Simulation summary

r²SCAN + T-matrix and Boltzmann transport predicts that a La atom occupying a Si lattice site in 4H-silicon carbide in #186 (4H polytype, quasi-cubic Si site, q = 0, spin moment 1 μB, defect density 1e20 cm⁻³, isotropic average) (remark: this method missed its lab check; leaves out scattering by the defect's spin or reorientation) has a LTC at 300 K with the defect modelled solely by its mass difference ΔM of 159 W/(m K) and a κL (300 K, defect IFC perturbation only) of 156 W/(m K).
CCSD(T)//ωB97X-D3(BJ) predicts that the gas-phase ligand exchange via proton transfer MoF₆ + CH₃C(O)OH → Mo(CH₃C(O)O)F₅ + HF (remark: the same calculation in ωB97M-V missed its lab check on activation energies; its basis overbinds saddles with such heavy atoms, so the barrier is probably too low) has an enthalpy barrier at 298 K with respect to the free reactants on the singlet potential energy surface of 27.6 kJ mol⁻¹.
PBEsol gives the band of the rock of CH3 bonded to Al and Mo (the lower in wavenumber of 2 such; one mode per cell) at the reacting site after the step AlHMe2 → AlMe2* + H* on bare Mo(110) surface (slab model with a cell area of 1.1 nm²) (remark: such values missed their lab check in r2SCAN+rVV10; the product may have lower forms) a harmonic vibrational frequency of 563 cm^-1.
HISS gives a Mn atom occupying a Ti lattice site in rutile titanium dioxide (total spin moment of 3 μB in the 0 charge state and 4 μB in the -1 charge state) (remark: depends on the cell's size; this method missed its lab check) an ε(0/−1) − Ev of 1.75 eV and an Ec − ε(0/−1) of 2.41 eV.
rev-vdW-DF2//r²SCAN+rVV10 gives the reaction Zn* + 2 Cl* + 2 Htfac(g) → Zn vacancy + Zn(tfac)2(g) + 2 HCl(g) (tfac = trifluoroacetylacetonate) at a top Zn atom (originally bonded to 4 Cl) on ZnCl₂(100) (δ polymorph) (in-plane supercell area: 1.82 nm2) (remark: r2SCAN+rVV10 missed its lab check on which materials etch) a ΔE_overall per atom removed of 2.59 eV.
r²SCAN+rVV10 predicts that a 6-atom Sn cluster on bare TaC(100) (unreacted with the surface) (remark: this method missed its lab check; a larger cell may hold a lower, longer shape) has a relative energy of the upright or heaped isomer with respect to the flat-lying isomer of 0.59 eV.
rev-vdW-DF2 with spin-orbit coupling gives a MoS₂ multilayer of 6 layers stacked AbA CaC AbA BcB AbA BcB (stacking listed bottom to top, anions in uppercase) (remark: not checked against measurements) a valence-band maximum (VBM) at Γ vs. vacuum above the slab of -5.551 eV, a layer-projected weight of the valence band maximum (VBM) on layer 1 from the bottom of 1 %, a layer-projected weight of the valence band maximum (VBM) on layer 2 from the bottom of 6 %, a layer-projected weight of the valence band maximum (VBM) on layer 3 from the bottom of 23 %, a layer-projected weight of the valence band maximum (VBM) on layer 4 from the bottom of 40 % and a layer-projected weight of the valence band maximum (VBM) on layer 5 from the bottom of 24 %.
PBEsol ΔSCF on r²SCAN+rVV10 geometries gives an As atom (bonded to 3 H, and to Ga of the surface) of intact adsorbed AsH3 on GaAs(110) (clean surface) (adsorbed at a surface density of 0.74 × 10¹⁴ per cm²) (remark: not checked against measurements) a ΔBE(As 3d5/2) vs. gas-phase AsH₃ (reference As bonded to 3 H) of -0.93 eV.
r2SCAN gives TaAl₃ (tantalum trialuminide) in #139 (D0₂₂, ideal tension in [100], relaxed transverse and shear stresses) an interatomic distance of the most elongated Ta-Al neighbor pair at 0% strain in tension of 2.861 angstrom, an interatomic distance of the most elongated Ta-Al neighbor pair at 1% strain in tension of 2.872 angstrom, an interatomic distance of the most elongated Ta-Al neighbor pair at 2.5% strain in tension of 2.891 angstrom, an interatomic distance of the most elongated Ta-Al neighbor pair at 5% strain in tension of 2.924 angstrom, an interatomic distance of the most elongated Ta-Al neighbor pair at 7.5% strain in tension of 2.958 angstrom and an interatomic distance of the most elongated Ta-Al neighbor pair at 10% strain in tension of 2.994 angstrom.
r2SCAN gives a Ge-site vacancy adjacent to a Ga atom occupying a Si lattice site in zinc-blende Si₀.₅Ge₀.₅ in #216 (ordered alloy, total magnetic moment 1 μB for q = 0 and 2 μB for q = -1) (remark: the same atoms are lower as another defect; the spin is unsure; such energies were too low in their lab check) a vertical luminescence energy for conduction-band electron capture, initial defect charge 0 of 0.39 eV, a vertical photoionization energy for electron emission from charge state -1 of 0.55 eV, a vertical emission energy for radiative hole capture at charge state -1 of 0.22 eV and a vertical absorption energy for exciting a valence band electron to the defect at charge 0 of 0.38 eV.
r2SCAN predicts that Br trapped at a vacancy of Si in IrSi in Pnma (Br next to 6 Ir and 4 Si) has an energy quantum of the softest of the three localised bromine vibrations with the host held fixed of 19 meV, a Br LVM energy (middle of 3 modes, fixed host) of 20 meV and a highest of the three localised-mode energies of bromine (frozen host) of 23 meV.
r²SCAN molecular dynamics predicts that one impact of a neutral 25 eV Xe atom on Si(100)-(2×1):Cl with one Cl per dimer Si atom (polar angle 0°, aim 0.1 Å from highest Si, trajectory clearing Cl at 1.9 Å above the top by 0.75 Å and Si at the top by 0.10 Å, T_slab = 0 K) (remark: one trajectory, not a mean) has a maximum depth d_max of Xe below the topmost host atom (negative above it) of -0.10 angstrom, a minimum projectile–Cl separation during the impact of 2.14 angstrom, a minimum projectile–Si separation during the impact of 2.46 angstrom, an energy of the most energetic Si recoil in the target of 1.64 eV and an energy of the most energetic Cl recoil in the target of 11.66 eV.
r2SCAN predicts that a Ga atom (bonded to 4 O; to 5 O without the defect; 2.97 Å from the defect) at interstitial H (charge +1; as a hydroxyl; nearest metals Ga at 2.4 Å, In at 2.8 Å, Ga at 2.8 Å, Ga at 3.0 Å and In at 3.1 Å) in amorphous multicomponent oxide with In, Ga and Zn cations in a mole ratio of 1:4:1 (remark: not checked against measurements; a learned potential made the glass; without the cell's charged background, about 0.2 eV higher per unit of positive charge; with the core hole its sign may differ) has an initial-state Ga 1s core-level binding energy shift relative to the Ga average in the defect-free film of -0.25 eV and an initial-state ΔBE(Ga 1s) vs. the same atom without the defect of 0.09 eV.
LAK on r²SCAN geometries gives Sb-doped ZnSe (F-43m, 6.9×10²⁰ cm⁻³, 3.12% of Se sites substituted) (neutral dopants in a periodic supercell, lattice constants fixed at the undoped r2SCAN values, -43m site symmetry, without SOC) (remark: not checked against measurements; another form is close in energy, and other methods may prefer it; its carriers are neither clearly free nor bound; the valence band edge is ill-defined) a doping-induced valence-band-edge shift ΔEv for the lowest split component (majority spin) of -0.272 eV, a spectral weight of the lowest component of the split valence band maximum in the majority-spin channel of 41 %, a dopant-induced shift ΔE of the second-lowest sublevel of the majority-spin valence-band edge of 0.328 eV and a majority-spin spectral weight of the second-lowest level of the split valence band edge of 57 %.
r²SCAN+rVV10 + harmonic transition-state theory on rescaled rev-vdW-DF2 geometries and vibrations predicts that outward nitrogen transport at the (101̄1)-oriented ruthenium surface (adsorbed nitrogen at 10.6 atoms per nm² (7 per cell), only the most loosely bound atom below the surface, moving from its most favorable site between 2.15 and 4.3 Å deep to the most favorable one at most 2.15 Å deep) (remark: not checked against measurements) has a log₁₀[k(200 °C)/s⁻¹] of 4.7, a log₁₀[k(300 °C)/s⁻¹] of 6.2 and a log₁₀[k(400 °C)/s⁻¹] of 7.1.
r²SCAN+rVV10 gives the etch step (*Ge)2GeBr2 → the surface without it + GeBr2(g) (GeBr2 leaving; once the site has reacted with 1 Br2) on Ge(100)-(2×1), with one Br on each dimer atom (1.28 nm² cell) (remark: not checked against measurements; includes the strain of a crowded layer; one ligand starts as a bridge to another atom; other bonds change too) a ΔE_rxn to the adsorbed (pre-desorption) products of 0.11 eV.